Relaxed structures from a DFT study of these cases:
- MoCl5 adsorbed on a full inhibitor layer of butylphosphonic acid (bound by BuPO3H2 → PC4H10O3* + H*; 2.8 per nm²) on wurtzite CoO(0001) with 5.7 bridging OH per nm² (a model of cobalt's native oxide)
- the reaction [C4H9O3P]H* + MoCl5 → [C4H9O3P]MoCl4* + HCl at a full inhibitor layer of butylphosphonic acid (bound by BuPO3H2 → PC4H10O3* + H*; 2.8 per nm²) on wurtzite CoO(0001) with 5.7 bridging OH per nm² (a model of cobalt's native oxide)
- the reaction MoCl5 → MoCl4* + Cl* at a full inhibitor layer of butylphosphonic acid (bound by BuPO3H2 → PC4H10O3* + H*; 2.8 per nm²) on wurtzite CoO(0001) with 5.7 bridging OH per nm² (a model of cobalt's native oxide)
- MoCl5 adsorbed on a full inhibitor layer of butylphosphonic acid (bound by BuPO3H2 → PC4H10O3* + H*; 2.8 per nm²), less one molecule per cell, on wurtzite CoO(0001) with 5.7 bridging OH per nm² (a model of cobalt's native oxide)
- the reaction MoCl5 → MoCl4* + Cl* at a full inhibitor layer of butylphosphonic acid (bound by BuPO3H2 → PC4H10O3* + H*; 2.8 per nm²), less one molecule per cell, on wurtzite CoO(0001) with 5.7 bridging OH per nm² (a model of cobalt's native oxide)
- the reaction [C4H9O3P]* + MoCl5 → Cl* + [C4H9O3P]MoCl4* at a full inhibitor layer of butylphosphonic acid (bound by BuPO3H2 → PC4H10O3* + H*; 2.8 per nm²), less one molecule per cell, on wurtzite CoO(0001) with 5.7 bridging OH per nm² (a model of cobalt's native oxide)

They can include metastable forms and reference structures, such as a clean host or a free molecule. Learned potentials proposed many of the starting structures, and made any amorphous part.

A slab (C12Cl5Co48H49MoO65P3, net moment 1 μB), relaxed in r2SCAN+rVV10 with the first 40 atoms held:
183
Lattice="12.7368 0 0 -6.3684 11.0304 0 0 0 27.5" pbc="T T F"
H 1.754 0.906 6
H 8.122 0.905 6.001
H 0.161 3.662 6
H 6.529 3.664 6.001
H -1.429 6.42 6.001
H 4.937 6.42 6
H -3.023 9.176 6.001
H 3.343 9.177 6.001
O 1.616 0.841 6.953
O 7.983 0.842 6.953
O 4.662 0.851 7.036
O 11.029 0.853 7.035
O 0.023 3.599 6.952
O 3.07 3.609 7.035
O 6.391 3.6 6.953
O 9.437 3.61 7.036
O -1.568 6.356 6.953
O 1.477 6.366 7.035
O 4.799 6.357 6.953
O 7.845 6.368 7.035
O -3.161 9.113 6.953
O -0.115 9.124 7.035
O 3.206 9.114 6.953
O 6.253 9.125 7.036
Co -0.131 1.685 7.573
Co 6.237 1.686 7.574
Co -1.722 4.443 7.574
Co 4.645 4.444 7.574
Co -3.314 7.199 7.574
Co 3.053 7.201 7.574
Co -4.906 9.958 7.574
Co 1.461 9.959 7.574
Co 3.227 1.888 7.74
Co 9.595 1.89 7.74
Co 1.635 4.645 7.739
Co 8.002 4.647 7.74
Co 0.044 7.403 7.741
Co 6.411 7.405 7.739
Co -1.549 10.16 7.74
Co 4.818 10.162 7.739
O -0.051 1.866 9.52
O 6.364 1.859 9.523
O -1.645 4.604 9.527
O -3.24 7.381 9.51
O -4.874 10.114 9.542
O 4.738 4.6 9.554
O 3.127 7.336 9.559
O 1.55 10.091 9.555
O 9.503 1.819 9.679
O 3.118 1.864 9.675
O 7.944 4.536 9.674
O 1.522 4.593 9.671
O -0.039 7.325 9.671
O 6.307 7.328 9.677
O 4.727 10.041 9.682
O -1.627 10.076 9.667
Co 1.499 0.919 10.212
Co 4.761 0.935 10.173
Co 11.128 0.891 10.218
Co -1.678 6.434 10.208
Co 7.94 6.409 10.223
Co -3.28 9.199 10.198
Co 7.893 0.889 10.259
Co -0.093 3.685 10.264
Co 3.133 3.729 10.319
Co 6.311 3.669 10.269
Co 9.56 3.672 10.341
Co 4.696 6.419 10.282
Co 3.103 9.148 10.283
Co -0.024 9.164 10.322
Co 1.549 6.427 10.354
Co 6.332 9.16 10.354
O 11.143 0.824 12.149
O 4.76 0.934 12.098
O 7.939 6.347 12.133
O -1.752 6.467 12.133
O -3.262 9.249 12.146
O 1.563 0.937 12.173
O 7.93 0.856 12.225
O -0.098 3.663 12.168
O 6.351 3.66 12.228
O 9.615 3.609 12.287
O 3.07 3.777 12.273
O 1.501 6.432 12.284
O 4.746 6.443 12.264
O -0.081 9.115 12.266
O 3.172 9.144 12.277
O 6.314 9.089 12.331
Co 3.169 1.885 12.72
Co 9.567 1.75 12.828
Co 6.336 1.821 12.84
Co -0.039 1.858 12.771
Co 4.738 4.58 12.826
Co -3.276 7.426 12.788
Co 1.543 10.035 12.821
Co -1.652 10.137 12.807
Co -4.839 10.151 12.812
Co 6.421 7.229 12.935
Co 3.126 7.298 12.888
Co 4.748 10.076 12.933
Co 7.986 4.527 13.003
Co -1.658 4.69 12.975
Co -0.164 7.258 13.039
Co 1.445 4.612 13.131
O -0.23 5.401 14.108
O 9.299 5.432 14.391
O 7.81 3.229 14.638
O -0.369 1.814 14.713
O 3.571 1.894 14.652
O 7.014 6.527 14.747
O -1.982 10.509 14.714
O 6.04 1.357 14.799
O 9.847 1.517 14.788
O 5.163 4.622 14.799
O -3.574 7.875 14.781
O 1.085 10.137 14.788
O -4.928 10.156 14.826
O 1.64 3.604 14.897
O -0.775 7.959 14.917
O 5.008 10.529 14.888
H 7.037 2.715 14.96
H 8.609 2.766 14.963
H 2.4 2.984 15.006
H 5.85 5.316 14.98
H -0.228 5.651 15.038
H -1.74 8.083 15.034
H 0.661 11.02 14.955
H 0.84 3.069 15.081
Cl 2.621 7.039 15.1
H -0.361 8.822 15.099
H -4.446 9.327 15.068
H 6.876 10.088 15.103
P 4.603 0.906 15.217
P 8.514 6.512 15.156
P 11.203 1.002 15.302
H 4.48 4.782 15.474
H 1.726 9.986 15.526
H 4.841 9.238 15.856
O 4.909 8.41 16.418
H 1.241 1.602 16.837
H 7.248 4.586 16.919
C 8.605 6.263 16.927
C 4.487 0.955 16.999
H -0.732 3.202 16.974
H 8.944 4.138 16.957
C 11.249 1.163 17.097
H -3.111 6.503 17.243
H 3.492 0.571 17.25
H 4.501 2.012 17.287
H 10.208 1.263 17.405
C 8.214 4.849 17.36
H 7.936 7.003 17.382
Cl 2.552 9.868 17.36
H -0.734 10.182 17.361
H 11.591 0.215 17.524
H 6.552 0.636 17.535
Mo 3.609 7.689 17.489
C -0.634 2.324 17.623
H 1.686 3.951 17.598
Cl 4.564 5.542 17.649
C 5.577 0.18 17.737
C 0.838 1.961 17.792
Cl 1.51 6.895 18.058
C 1.662 3.129 18.315
H 0.904 1.113 18.486
H 2.693 2.838 18.52
H -1.031 2.624 18.598
H 6.715 3.044 18.815
H 8.404 2.533 18.875
C 8.119 4.688 18.871
C 5.33 0.153 19.242
C 7.692 3.276 19.248
H 1.242 3.517 19.246
H 9.084 4.927 19.33
H 7.395 5.409 19.263
H -1.994 10.682 19.434
H 5.213 1.181 19.603
Cl 4.367 8.198 19.571
H 0.224 9.466 19.655
H 1.028 11.012 19.872
C 0.079 10.49 20.008
H 7.616 3.148 20.329
H -0.137 10.454 21.076

A slab (C12Cl5Co48H49MoO65P3, net moment 1 μB), relaxed in r2SCAN+rVV10 with the first 40 atoms held:
183
Lattice="12.7368 0 0 -6.3684 11.0304 0 0 0 27.5" pbc="T T F"
H 1.754 0.906 6
H 8.122 0.905 6.001
H 0.161 3.662 6
H 6.529 3.664 6.001
H -1.429 6.42 6.001
H 4.937 6.42 6
H -3.023 9.176 6.001
H 3.343 9.177 6.001
O 1.616 0.841 6.953
O 7.983 0.842 6.953
O 4.662 0.851 7.036
O 11.029 0.853 7.035
O 0.023 3.599 6.952
O 3.07 3.609 7.035
O 6.391 3.6 6.953
O 9.437 3.61 7.036
O -1.568 6.356 6.953
O 1.477 6.366 7.035
O 4.799 6.357 6.953
O 7.845 6.368 7.035
O -3.161 9.113 6.953
O -0.115 9.124 7.035
O 3.206 9.114 6.953
O 6.253 9.125 7.036
Co -0.131 1.685 7.573
Co 6.237 1.686 7.574
Co -1.722 4.443 7.574
Co 4.645 4.444 7.574
Co -3.314 7.199 7.574
Co 3.053 7.201 7.574
Co -4.906 9.958 7.574
Co 1.461 9.959 7.574
Co 3.227 1.888 7.74
Co 9.595 1.89 7.74
Co 1.635 4.645 7.739
Co 8.002 4.647 7.74
Co 0.044 7.403 7.741
Co 6.411 7.405 7.739
Co -1.549 10.16 7.74
Co 4.818 10.162 7.739
O -0.048 1.859 9.52
O 6.358 1.861 9.53
O -1.629 4.606 9.532
O -3.22 7.38 9.511
O -4.862 10.106 9.537
O 4.744 4.593 9.553
O 3.119 7.339 9.551
O 1.522 10.114 9.553
O 3.132 1.847 9.677
O 9.491 1.824 9.682
O 7.95 4.546 9.675
O 1.541 4.583 9.674
O -0.037 7.329 9.678
O 6.299 7.328 9.67
O -1.619 10.086 9.673
O 4.714 10.058 9.68
Co 1.504 0.913 10.2
Co 4.773 0.934 10.215
Co 11.121 0.911 10.219
Co -1.668 6.43 10.235
Co 7.945 6.423 10.206
Co -3.266 9.197 10.196
Co 3.075 9.161 10.242
Co 7.882 0.902 10.287
Co -0.078 3.677 10.276
Co 3.146 3.71 10.312
Co 6.322 3.67 10.272
Co 9.571 3.679 10.338
Co 1.549 6.418 10.35
Co 4.688 6.416 10.261
Co -0.029 9.164 10.341
Co 6.326 9.166 10.314
O 4.78 0.944 12.148
O 7.923 6.405 12.117
O -3.247 9.245 12.146
O 1.569 0.886 12.156
O 11.138 0.857 12.16
O -0.032 3.64 12.197
O 6.379 3.68 12.234
O 4.724 6.443 12.239
O -1.745 6.462 12.168
O 3.113 9.165 12.225
O 7.934 0.889 12.259
O 9.611 3.641 12.285
O 3.1 3.723 12.27
O 1.499 6.403 12.282
O -0.082 9.11 12.29
O 6.278 9.105 12.291
Co 3.154 1.846 12.734
Co -0.004 1.836 12.781
Co 9.572 1.792 12.846
Co 4.755 4.579 12.793
Co 3.111 7.317 12.834
Co -3.272 7.425 12.801
Co -4.854 10.093 12.785
Co -1.648 10.134 12.835
Co 1.516 10.068 12.849
Co 4.704 10.078 12.822
Co 6.344 1.855 12.93
Co 6.383 7.258 12.912
Co 7.994 4.593 12.963
Co -1.617 4.67 12.97
Co 1.496 4.578 13.124
Co -0.138 7.234 13.055
O -0.195 5.332 14.152
O 7.803 3.026 14.497
O 9.12 5.411 14.456
O -0.121 1.475 14.721
O 3.242 1.696 14.73
O 10.092 1.781 14.805
O 5.14 4.687 14.771
O 6.917 6.669 14.758
O -3.573 7.869 14.791
O -4.945 10.135 14.809
O 1.029 10.277 14.811
O -2.021 10.454 14.76
O 4.672 10.503 14.843
O 5.798 1.469 14.861
O -0.799 7.917 14.919
H 6.925 0.092 14.995
H 8.61 2.725 14.959
O 2.309 4.138 14.988
H 5.768 5.428 14.972
H -0.278 5.684 15.045
Cl 2.554 7.384 15.03
H -1.77 8.012 15.032
H 7.032 2.81 15.053
H 2.601 3.197 15.109
H -0.413 8.781 15.14
H -4.274 9.456 15.061
H -4.64 11.009 15.098
P 8.407 6.567 15.178
P 4.432 0.865 15.271
P 11.302 1.011 15.315
H 4.37 4.83 15.348
H 4.79 9.759 15.518
H 1.619 10.101 15.586
H 1.835 4.433 15.776
O 4.77 8.576 16.548
H 1.281 1.935 16.761
H 7.061 4.657 16.849
H 8.753 4.172 16.892
C 8.456 6.301 16.949
C 4.297 0.893 17.054
C 11.379 1.007 17.098
H -0.878 3.132 17.119
H 3.32 0.463 17.302
H 4.255 1.949 17.347
C 8.029 4.877 17.315
H -3.262 6.505 17.296
H 11.867 0.08 17.419
H 10.347 0.935 17.444
H 7.791 7.037 17.412
H -0.861 10.171 17.449
Mo 3.531 7.857 17.476
Cl 2.332 9.979 17.49
H 6.367 0.661 17.61
Cl 4.402 5.658 17.601
C -0.636 2.227 17.69
C 5.408 0.171 17.81
C 0.876 2.053 17.772
Cl 1.353 6.923 17.885
H 1.362 4.17 17.997
H 1.088 1.118 18.303
H 2.633 3.084 18.549
C 1.551 3.212 18.489
H -1.029 2.39 18.698
H 8.138 2.484 18.711
H 6.462 3.04 18.656
C 7.903 4.644 18.814
C 7.439 3.224 19.113
H 7.188 5.36 19.23
C 5.146 0.16 19.313
H 8.866 4.838 19.299
H 1.176 3.31 19.511
H -2.172 10.675 19.5
Cl 4.176 8.249 19.63
H 5.006 1.191 19.657
H 0.069 9.504 19.763
H 7.203 0.038 19.984
C -0.105 10.526 20.105
H 7.343 3.043 20.184
H -0.343 10.495 21.169

A slab (C12Co48H49O65P3), relaxed in r2SCAN+rVV10 with the first 40 atoms held:
177
Lattice="12.7368 0 0 -6.3684 11.0304 0 0 0 27.5" pbc="T T F"
H 1.754 0.906 6
H 8.122 0.905 6.001
H 0.161 3.662 6
H 6.529 3.664 6.001
H -1.429 6.42 6.001
H 4.937 6.42 6
H -3.023 9.176 6.001
H 3.343 9.177 6.001
O 1.616 0.841 6.953
O 7.983 0.842 6.953
O 4.662 0.851 7.036
O 11.029 0.853 7.035
O 0.023 3.599 6.952
O 3.07 3.609 7.035
O 6.391 3.6 6.953
O 9.437 3.61 7.036
O -1.568 6.356 6.953
O 1.477 6.366 7.035
O 4.799 6.357 6.953
O 7.845 6.368 7.035
O -3.161 9.113 6.953
O -0.115 9.124 7.035
O 3.206 9.114 6.953
O 6.253 9.125 7.036
Co -0.131 1.685 7.573
Co 6.237 1.686 7.574
Co -1.722 4.443 7.574
Co 4.645 4.444 7.574
Co -3.314 7.199 7.574
Co 3.053 7.201 7.574
Co -4.906 9.958 7.574
Co 1.461 9.959 7.574
Co 3.227 1.888 7.74
Co 9.595 1.89 7.74
Co 1.635 4.645 7.739
Co 8.002 4.647 7.74
Co 0.044 7.403 7.741
Co 6.411 7.405 7.739
Co -1.549 10.16 7.74
Co 4.818 10.162 7.739
O -0.046 1.86 9.523
O 6.343 1.86 9.524
O -1.622 4.615 9.523
O 4.722 4.569 9.538
O 3.132 7.334 9.544
O -3.236 7.355 9.525
O 1.544 10.108 9.54
O -4.876 10.113 9.55
O 3.104 1.846 9.68
O 9.512 1.848 9.676
O 1.549 4.6 9.692
O 7.926 4.584 9.678
O 0.015 7.31 9.687
O 6.329 7.356 9.671
O -1.615 10.066 9.67
O 4.741 10.057 9.68
Co 1.487 0.909 10.246
Co 4.744 0.924 10.17
Co 7.9 0.91 10.21
Co 11.129 0.903 10.231
Co 6.307 3.681 10.248
Co -1.646 6.439 10.213
Co 4.721 6.411 10.218
Co -3.281 9.186 10.173
Co 3.111 9.156 10.229
Co -0.075 3.681 10.273
Co 3.141 3.702 10.339
Co 9.556 3.716 10.305
Co 7.924 6.441 10.307
Co -0.009 9.153 10.307
Co 1.598 6.421 10.414
Co 6.328 9.167 10.392
O 4.724 0.903 12.109
O 4.821 6.336 12.136
O -1.68 6.493 12.144
O -3.264 9.255 12.126
O 11.075 0.845 12.164
O 1.53 0.922 12.219
O 7.94 0.898 12.18
O -0.08 3.633 12.193
O 6.37 3.652 12.209
O 7.881 6.434 12.23
O 3.108 9.156 12.199
O 3.104 3.695 12.313
O 9.565 3.708 12.251
O -0.063 9.1 12.264
O 1.643 6.433 12.379
O 6.264 9.12 12.364
Co 6.33 1.808 12.722
Co -3.242 7.416 12.75
Co -0.089 1.828 12.8
Co 3.152 1.825 12.79
Co 9.531 1.861 12.779
Co 4.765 4.555 12.816
Co -4.872 10.1 12.793
Co -1.651 10.101 12.775
Co 1.521 10.075 12.752
Co 3.278 7.333 12.855
Co 4.673 10.073 12.944
Co 7.963 4.588 12.999
Co -1.642 4.694 12.984
Co -0.074 7.248 13.031
Co 1.485 4.563 13.114
Co 6.34 7.256 13.15
O -0.155 5.384 14.109
O 4.534 7.6 14.337
O 9.413 5.428 14.394
O 6.077 1.537 14.716
O 3.502 1.53 14.781
O -0.397 1.601 14.767
O 9.812 1.968 14.764
O 7.61 3.604 14.828
O 4.935 5.027 14.828
H 4.718 6.007 14.84
O -3.28 7.878 14.771
O -4.615 10.177 14.809
O 1.654 10.339 14.788
O -1.557 10.406 14.758
H 6.965 2.862 14.915
O 1.642 3.482 14.904
O 4.344 10.647 14.856
H 7.584 0.158 14.978
H 0.848 2.924 15.045
H -0.169 5.615 15.041
O 7.229 6.664 14.951
H -1.57 7.845 15.007
O -0.583 7.927 14.961
H 4.476 8.281 15.016
H -4.025 9.398 14.985
H 2.623 10.467 14.963
H -4.104 10.981 15.008
H 2.41 2.892 15.053
H 8.48 3.223 15.062
H 5.87 5.033 15.102
H -0.471 8.89 15.051
P 4.803 0.831 15.229
P 8.736 6.558 15.19
P 10.979 1.089 15.264
H -1.523 3.327 16.847
C 4.863 0.867 17.024
H 8.886 4.194 17.049
C 9.036 6.337 16.953
C 10.96 1.181 17.061
H 0.749 2.144 17.095
H -2.615 6.358 17.102
H -0.01 10.345 17.176
H 7.002 0.946 17.265
H 4.71 1.905 17.338
H 7.367 5.024 17.314
H 4.005 0.291 17.388
H 9.931 0.963 17.361
H 0.581 4.619 17.362
H 11.585 0.374 17.455
C 8.438 5.063 17.541
H -4.112 7.221 17.453
C 6.169 0.311 17.591
C -1.306 2.547 17.588
C 0.181 2.57 17.928
C 0.684 3.972 18.236
H 10.859 2.814 18.482
H 1.738 3.97 18.517
H 0.356 1.909 18.784
C 8.643 4.937 19.045
C 6.17 0.228 19.113
H 8.461 2.778 19.091
H 0.118 4.421 19.057
H 9.715 4.964 19.269
H 1.306 9.705 19.266
H 8.321 0.311 19.373
H 6.952 3.632 19.403
H -1.032 10.625 19.437
H 5.982 1.223 19.53
H 8.201 5.803 19.55
C 8.029 3.652 19.587
C 1.111 10.706 19.658
H 8.188 3.54 20.661
H 1.099 10.643 20.747

A slab (C12Co48H49O65P3), relaxed in r2SCAN+rVV10 with the first 40 atoms held:
177
Lattice="12.7368 0 0 -6.3684 11.0304 0 0 0 27.5" pbc="T T F"
H 1.754 0.906 6
H 8.122 0.905 6.001
H 0.161 3.662 6
H 6.529 3.664 6.001
H -1.429 6.42 6.001
H 4.937 6.42 6
H -3.023 9.176 6.001
H 3.343 9.177 6.001
O 1.616 0.841 6.953
O 7.983 0.842 6.953
O 4.662 0.851 7.036
O 11.029 0.853 7.035
O 0.023 3.599 6.952
O 3.07 3.609 7.035
O 6.391 3.6 6.953
O 9.437 3.61 7.036
O -1.568 6.356 6.953
O 1.477 6.366 7.035
O 4.799 6.357 6.953
O 7.845 6.368 7.035
O -3.161 9.113 6.953
O -0.115 9.124 7.035
O 3.206 9.114 6.953
O 6.253 9.125 7.036
Co -0.131 1.685 7.573
Co 6.237 1.686 7.574
Co -1.722 4.443 7.574
Co 4.645 4.444 7.574
Co -3.314 7.199 7.574
Co 3.053 7.201 7.574
Co -4.906 9.958 7.574
Co 1.461 9.959 7.574
Co 3.227 1.888 7.74
Co 9.595 1.89 7.74
Co 1.635 4.645 7.739
Co 8.002 4.647 7.74
Co 0.044 7.403 7.741
Co 6.411 7.405 7.739
Co -1.549 10.16 7.74
Co 4.818 10.162 7.739
O -0.033 1.831 9.535
O 6.341 1.856 9.537
O -1.616 4.561 9.535
O -3.227 7.348 9.527
O 3.143 7.339 9.527
O -4.811 10.136 9.533
O 1.546 10.123 9.541
O 4.75 4.573 9.554
O 9.468 1.816 9.667
O 3.107 1.856 9.681
O 1.543 4.552 9.689
O 7.912 4.574 9.688
O -0.056 7.343 9.675
O 6.314 7.346 9.671
O -1.662 10.095 9.667
O 4.7 10.074 9.663
Co 4.74 0.944 10.224
Co 11.103 0.921 10.226
Co -1.673 6.389 10.213
Co 4.705 6.405 10.233
Co -3.274 9.166 10.243
Co 3.09 9.156 10.243
Co 6.344 9.215 10.25
Co 1.514 0.91 10.294
Co 7.871 0.904 10.292
Co -0.07 3.631 10.294
Co 3.169 3.696 10.347
Co 6.309 3.653 10.31
Co 9.535 3.666 10.291
Co 1.563 6.421 10.256
Co 7.93 6.441 10.275
Co -0.038 9.213 10.26
O 4.702 0.945 12.146
O 11.048 0.897 12.143
O 9.524 3.643 12.234
O -1.632 6.326 12.155
O 1.518 6.444 12.196
O 4.75 6.419 12.184
O 7.886 6.475 12.215
O -3.234 9.12 12.191
O 3.119 9.101 12.2
O -0.079 9.233 12.219
O 6.333 9.274 12.192
O 1.56 0.903 12.259
O 7.897 0.881 12.258
O -0.032 3.563 12.262
O 6.372 3.618 12.294
O 3.174 3.755 12.322
Co -0.101 7.37 12.714
Co -3.193 7.292 12.843
Co 3.149 7.288 12.847
Co 6.298 7.434 12.83
Co -1.686 10.133 12.817
Co 4.702 10.091 12.809
Co -0.083 1.732 12.922
Co 6.303 1.776 12.928
Co 9.495 1.824 12.915
Co 3.133 1.88 12.881
Co -1.596 4.515 12.944
Co 1.506 4.592 12.893
Co 4.823 4.611 12.929
Co 7.961 4.628 12.856
Co -4.773 10.106 12.887
Co 1.562 10.081 12.853
O 8.366 4.96 14.744
O 1.164 5.131 14.731
O -1.984 10.373 14.736
O -0.437 1.22 14.752
O 5.959 1.34 14.809
O 9.75 1.466 14.802
O 3.441 1.713 14.787
O 5.241 5.182 14.825
O 3.044 6.821 14.821
O -2.913 7.053 14.785
O -0.117 7.362 14.755
O 6.262 7.571 14.771
O -4.709 9.538 14.803
O 1.722 9.666 14.819
O 4.425 10.188 14.77
O -1.836 4.767 14.869
H 2.301 6.126 14.935
H 5.756 6.058 14.895
H 0.231 6.421 14.909
H -1.071 7.365 14.994
H 7.509 8.694 14.95
H 2.683 9.648 15.036
H 3.842 6.322 15.086
H 5.576 8.19 15.066
H 1.3 8.836 15.099
H -3.785 9.423 15.086
P 10.967 0.639 15.244
P 4.578 0.789 15.248
P -3.066 5.586 15.276
H 0.93 4.436 15.354
H 5.701 4.51 15.437
H 6.497 2.661 15.828
H 7.441 3.893 15.831
O 6.629 3.539 16.247
H 7.414 6.106 16.906
C 11.035 0.613 17.036
C 4.549 0.744 17.04
H 2.422 0.361 17.103
H -1.083 2.68 17.124
C -3.226 5.628 17.062
H 11.975 0.115 17.295
H 8.417 7.477 17.307
H -2.948 9.965 17.319
H 5.481 0.281 17.379
H 4.558 1.782 17.386
H 9.444 4.587 17.392
H 3.851 11.014 17.406
H 9.962 2.412 17.492
H -2.308 6.039 17.492
C 8.273 6.41 17.511
C -3.034 11.025 17.587
C 10.967 2.009 17.653
H 5.796 6.427 18.783
C 7.936 6.199 18.981
C 3.197 0.121 19.099
C 11.299 2.007 19.141
H 7.874 5.123 19.177
H 6.638 7.931 19.153
H -5.252 10.545 19.17
H -0.425 1.613 19.279
H -0.88 4.098 19.256
H 3.03 1.173 19.357
C 6.617 6.859 19.36
H -4.11 9.234 19.452
H 8.749 6.582 19.609
C -4.301 10.292 19.647
H -2.226 10.866 19.575
H 10.628 1.314 19.661
H 10.178 3.781 19.693
C -1.54 3.391 19.766
H 6.389 6.727 20.419
H -4.424 10.417 20.724
H -1.263 3.378 20.821

A slab (C12Cl5Co48H49MoO65P3, net moment 2.1 μB), relaxed in r2SCAN+rVV10 with the first 40 atoms held:
183
Lattice="12.7368 0 0 -6.3684 11.0304 0 0 0 27.5" pbc="T T F"
H 1.754 0.906 6
H 8.122 0.905 6.001
H 0.161 3.662 6
H 6.529 3.664 6.001
H -1.429 6.42 6.001
H 4.937 6.42 6
H -3.023 9.176 6.001
H 3.343 9.177 6.001
O 1.616 0.841 6.953
O 7.983 0.842 6.953
O 4.662 0.851 7.036
O 11.029 0.853 7.035
O 0.023 3.599 6.952
O 3.07 3.609 7.035
O 6.391 3.6 6.953
O 9.437 3.61 7.036
O -1.568 6.356 6.953
O 1.477 6.366 7.035
O 4.799 6.357 6.953
O 7.845 6.368 7.035
O -3.161 9.113 6.953
O -0.115 9.124 7.035
O 3.206 9.114 6.953
O 6.253 9.125 7.036
Co -0.131 1.685 7.573
Co 6.237 1.686 7.574
Co -1.722 4.443 7.574
Co 4.645 4.444 7.574
Co -3.314 7.199 7.574
Co 3.053 7.201 7.574
Co -4.906 9.958 7.574
Co 1.461 9.959 7.574
Co 3.227 1.888 7.74
Co 9.595 1.89 7.74
Co 1.635 4.645 7.739
Co 8.002 4.647 7.74
Co 0.044 7.403 7.741
Co 6.411 7.405 7.739
Co -1.549 10.16 7.74
Co 4.818 10.162 7.739
O -0.009 1.84 9.534
O 6.346 1.829 9.549
O -1.64 4.56 9.533
O 4.759 4.59 9.535
O -3.227 7.364 9.523
O 3.129 7.359 9.529
O -4.792 10.129 9.527
O 1.541 10.114 9.542
O 3.168 1.829 9.692
O 9.463 1.8 9.666
O 1.524 4.564 9.677
O 7.898 4.569 9.683
O 6.299 7.349 9.661
O -0.082 7.352 9.674
O -1.624 10.116 9.684
O 4.699 10.076 9.662
Co 11.113 0.925 10.197
Co -1.687 6.39 10.217
Co 1.547 6.439 10.239
Co 4.688 6.415 10.225
Co 7.922 6.447 10.236
Co -3.236 9.183 10.241
Co 6.349 9.218 10.228
Co 1.547 0.909 10.257
Co 4.786 0.932 10.342
Co 7.872 0.878 10.342
Co -0.086 3.646 10.284
Co 6.294 3.632 10.302
Co 3.169 3.7 10.271
Co 9.517 3.652 10.278
Co -0.016 9.211 10.32
Co 3.079 9.174 10.277
O 11.123 0.927 12.119
O 1.625 0.894 12.228
O 9.455 3.606 12.216
O 3.144 3.774 12.221
O -1.69 6.307 12.154
O 1.484 6.442 12.179
O 4.732 6.428 12.168
O 7.861 6.503 12.172
O -3.174 9.143 12.185
O 3.14 9.143 12.219
O 6.368 9.263 12.162
O 7.935 0.822 12.28
O 4.778 0.954 12.291
O -0.072 3.618 12.251
O 6.293 3.594 12.267
O -0.029 9.184 12.272
Co -0.138 7.327 12.744
Co 0.001 1.769 12.849
Co 3.19 1.901 12.806
Co 1.5 4.603 12.837
Co 7.872 4.636 12.76
Co -3.232 7.315 12.832
Co 3.123 7.303 12.836
Co 6.268 7.429 12.816
Co 4.745 10.112 12.776
Co 9.522 1.774 12.87
Co -1.687 4.497 12.949
Co 4.771 4.612 12.919
Co -4.735 10.091 12.865
Co -1.619 10.111 12.932
Co 6.39 1.788 13.145
Co 1.568 10.033 13.106
O 6.428 0.014 14.396
O -0.362 1.559 14.708
O 8.109 4.979 14.685
O 2.837 6.918 14.745
O -0.415 7.207 14.743
O 6.192 7.57 14.737
O 4.809 10.335 14.747
O 9.824 1.418 14.774
O 7.341 2.489 14.788
O -2.097 4.675 14.844
O 1.214 5.072 14.774
O 5.119 5.22 14.787
O -3.09 6.991 14.764
O -4.768 9.551 14.757
H 1.946 5.85 14.887
H 5.651 6.076 14.907
H -1.394 7.22 14.912
H 7.471 8.71 14.939
O 2.304 9.472 14.936
O -2.082 9.935 14.882
Cl 3.131 2.568 14.979
H 7.587 3.434 14.953
H -0.096 6.321 15.017
H 5.566 8.247 15.034
H 2.441 8.487 15.024
H 3.227 9.826 14.989
H 8.088 1.946 15.108
P 11.164 0.787 15.236
H 3.643 6.576 15.156
H -3.881 9.53 15.166
P 9.434 5.531 15.256
H 1.403 4.361 15.407
P -0.877 10.621 15.539
H 5.28 4.626 15.559
H 0.454 8.805 16.22
O 5.081 0.853 16.363
H 7.341 6.561 16.812
C -0.083 9.584 16.756
C 11.253 0.802 17.017
H -0.827 2.856 17.031
C 9.246 5.571 17.034
H -1.788 8.355 17.243
H 12.202 0.316 17.269
Cl 5.54 3.68 17.348
H 8.922 4.57 17.337
H -4.102 7.621 17.328
H 0.665 10.21 17.253
Cl 2.308 0.179 17.438
H 10.443 0.185 17.417
Mo 3.874 1.921 17.406
H 10.215 2.645 17.429
H -2.512 5.742 17.492
C 8.215 6.619 17.469
C 11.213 2.222 17.588
C -1.044 8.964 17.77
Cl 2.236 3.49 17.872
H 0.24 7.301 18.241
H -1.603 9.741 18.299
H 5.86 7.461 18.656
C -0.284 8.103 18.775
C 7.757 6.451 18.912
H 7.316 5.456 19.032
C -1.166 2.264 19.068
H -0.575 4.347 19.076
H -0.156 1.862 19.195
H 7.169 8.519 19.193
H 0.494 8.713 19.247
C 6.743 7.518 19.299
H -1.951 6.868 19.401
Cl 4.56 1.419 19.503
H 10.898 1.605 19.628
C -1.237 3.676 19.631
H -2.252 4.078 19.565
H 8.62 6.496 19.585
C -1.191 7.513 19.844
H 6.409 7.401 20.331
H -1.709 8.302 20.394
H -0.628 6.913 20.561
H -0.934 3.707 20.679
